Calculated properties

At the r2SCAN molecular dynamics level, one impact of a neutral 25 eV Xe atom on clean Si(100)-p(2×2) asymmetric-dimer surface after addition of 10.2 Cl/nm² (incident along the surface normal, aim point 0.1 Å from the topmost Si, trajectory 1.85 Å from Cl (1.0 Å above the top) and 0.10 Å from a top Si, T = 0 K) (remark: one trajectory, not a mean) shows an E_kin of the remaining atoms at the final time step (589 fs) of 6.86 eV, a potential energy change at the end of the simulation (589 fs) of 8.63 eV and an energy lost to the surrounding solid (modeled as damping) by the end of the simulation at 589 fs of 7.88 eV.
According to r2SCAN molecular dynamics, one impact of a neutral 50 eV Ar atom on clean β-Si3N4 (0001) surface after reconstruction (at 55° polar incidence onto a 0 K slab, trajectory passing 0.82 Å from N 0.5 Å below the top and 1.53 Å from Si 1.9 Å below the top) (remark: one trajectory, not a mean) has an E_kin of the remaining atoms at the final time step (554 fs) of 5.11 eV, a potential energy change at the end of the simulation (554 fs) of 9.56 eV and an energy lost to the surrounding solid (modeled as damping) by the end of the simulation at 554 fs of 31.44 eV.